Calculations on the reaction O-H* + SiH(NMe2)3 → O-SiH(NMe2)2* + HNMe2 (SiH(NMe2)3 = tris(dimethylamino)silane) on a-SiO$_2$ (4.1 OH/nm²) (supercell area of 1.45 nm²) with ωB97M-V//r2SCAN+rVV10 (remark: r2SCAN+rVV10 missed its lab check on barriers; one patch of a glass that a learned potential made; the slab has a lower form) yield an activation energy E$_a$ referenced to the adsorbed state of 0.56 eV and an E$_{TS}$ − E(separated reactants) of -0.67 eV.

With HSE06-D3(BJ)//r2SCAN+rVV10 with a ωB97M-V cluster correction, we obtain for the etch step (*N)2(*NH)SiF + HCl(g) → (*N)(*NH)SiClF + *NH (HCl breaking the Si-N back bond (to *N)) on β-Si3N4(0001) with 6.0 OH and 6.0 NH per nm² (1.50 nm² cell) (remark: r2SCAN+rVV10 missed its lab check on barriers; the surface is metastable, as it has a lower form) a forward barrier from the adsorbed state of 1.54 eV, a relative TS energy (separated reactants = 0) of 1.27 eV, a reverse barrier height (from an intermediate state) of 0.18 eV and a largest energy rise from any state to a later one on the reaction profile (overall barrier) of 1.54 eV.

Calculations on the reaction AsH3 → AsH2* + H* (opening one of the surface's Si-Si bonds) on Si(100)-(2×1) with Cl-Si-Si-Cl surface dimers (one Cl per dimer atom) (supercell area of 1.18 nm²) with r2SCAN+rVV10 (remark: this method missed its lab check on barriers) yield an activation energy E$_a$ referenced to the adsorbed state of 2.00 eV and an E$_{TS}$ − E(separated reactants) of 1.85 eV.

Calculations on the etch step F(g) → F (on the site's own Ge), with none of the surface's bonds parted (the first reaction of F• near the Ge-Ge back bond of (*Ge)2GeF2; once the site has reacted with 1 F2) on Si$_{0.5}$Ge$_{0.5}$(100)-(2×1) with one F per dimer atom (cell area 1.22 nm²) with HSE06-D3(BJ)//r2SCAN+rVV10 (remark: this method missed its lab check on barriers; a barrierless path may exist; another bond may react more easily; its electronic state is in doubt; one random arrangement of the alloy; semilocal DFT tends to lower or remove radicals' barriers; the etchant has already bound at the start; the saddle may be that of another motion) yield an E$_a$ from the initial state of the path of 0.82 eV and a transition-state energy vs. reactants at infinite separation of -2.29 eV.

Calculations on the ligand transfer O* + SiF4 → O-SiF3* + F*, which hands F to a top Hf atom (originally bonded to 5 O) on adsorbate-free amorphous HfO$_2$ (cell area 1.19 nm²) with r2SCAN+rVV10 (remark: not checked against measurements; no saddle was found; one patch of a glass that a learned potential made; the barrier from the intact adsorbed state is unknown) yield an E$_a$ from the initial state of the path of 0.00 eV.

Calculations on the reaction N-H* + Hf(NEtMe)4 → N-Hf(NEtMe)3* + HNEtMe (first ligand exchange) on AlN(10-10), with one NH2 on each top Al and one H on each top N (0.93 nm² cell) with r2SCAN+rVV10 (remark: this method missed its lab check on barriers; crowded by its periodic images) yield an E$_a$ (relative to the adsorbed state) of 0.77 eV, a saddle-point energy relative to the separated reactants of -0.47 eV, a backward barrier from the adsorbed products of 0.41 eV and an effective energy barrier including the desorption step (largest climb from any state to any later state) of 0.77 eV.

Calculations on the reaction C6H15O3Si* + H2 → Si(nPr)(OMe)3 + H* at a full inhibitor layer of trimethoxy(propyl)silane (bound by Si(nPr)(OMe)3 → SiC6H15O3* + ½ H2; 1.9 per nm²) on clean Ru(0001) surface (supercell area of 1.57 nm²) with optB88-vdW//r2SCAN+rVV10 (remark: r2SCAN+rVV10 missed its lab check on layers' densities and losses; a barrierless path may exist; a higher saddle may lie on the way; the adsorbed molecule has a nearly broken bond; the reference surface relaxed to a lower form) yield an activation energy E$_a$ referenced to the adsorbed state of 0.04 eV.

Calculations on the reaction O-H* + Ru(PhEt)(Et-chd) → O-Ru(PhEt)(Et-chd·H)* (Ru(PhEt)(Et-chd) = (1-ethyl-1,4-cyclohexadiene)(ethylbenzene)ruthenium) on a-Al$_2$O$_3$ (7.2 OH/nm²) (supercell area of 1.11 nm²) with ωB97M-V//r2SCAN+rVV10 (remark: r2SCAN+rVV10 missed its lab check on barriers; a lower path may exist; crowded by its periodic images; one patch of a glass that a learned potential made; the slab has a lower form) yield an activation energy E$_a$ referenced to the adsorbed state of 1.53 eV and an E$_{TS}$ − E(separated reactants) of 0.19 eV.

Calculations on the reaction SiH2CH3* → SiH* + CH4(g) (elimination from an adsorbed fragment; the group's CH3 leaves with one of its own H atoms) at two bonded surface atoms (Ge-SiH2CH3 and Ge-H) on otherwise H-saturated Ge(110) (surface supercell of 1.36 nm²) with ωB97M-V//r2SCAN+rVV10 with a CCSD(T) cluster correction (remark: not checked against measurements) yield an activation barrier relative to the start of the reaction pathway of 2.92 eV and a backward barrier from the adsorbed products of 1.01 eV.

Calculations on the reaction AsH3(g) → AsH2* + H* (dissociative adsorption) at the two atoms of one dimer (bare Si and bare Si) on clean Si(001)-2×1 with a single Sn atom at the nearest non-bonded equivalent surface site (surface supercell of 2.36 nm²) with HSE06-D3(BJ)//r2SCAN+rVV10 (remark: r2SCAN+rVV10 missed its lab check on barriers; the adsorbed state is at another site) yield an E$_a$ (relative to the adsorbed state) of 0.68 eV.

Calculations on the reaction SiCl3CH3(g) → SiCl2CH3* + Cl* (dissociative adsorption; SiCl2CH3 goes to the C atom and Cl to the Si atom) at an atom of a step's edge and the lower terrace's nearest (bare Si and bare C) on otherwise H-covered 4H-SiC(000-1) with bilayer steps (2.62 nm² cell) with rev-vdW-DF2//r2SCAN+rVV10 (remark: r2SCAN+rVV10 missed its lab check on barriers) yield an E$_a$ (relative to the adsorbed state) of 0.51 eV, a saddle-point energy relative to the separated reactants of -0.15 eV, a reverse barrier height E$_b$,rev of 0.92 eV and a maximum uphill energy along the reaction pathway, from any state to any later one of 0.51 eV.

With HSE06-D3(BJ)//r2SCAN+rVV10, we obtain for the reaction Ru(tmm)(CO)3 → Ru(tmm)(CO)2* + CO (Ru(tmm)(CO)3 = tricarbonyl(trimethylenemethane)ruthenium) at a full inhibitor layer of acetic acid (bound by AcOH + OH* → C2H3O2* + H2O; 4.1 per nm²) on amorphous MoO3 with 4.1 OH per nm² (a model of molybdenum's native oxide) (1.46 nm² cell) (remark: not checked against measurements; a structure isn't fully relaxed; from a constrained structure, not a true saddle; one patch of a glass that a learned potential made; the reference layer relaxed to a lower form) an activation energy E$_a$ referenced to the adsorbed state of 1.71 eV.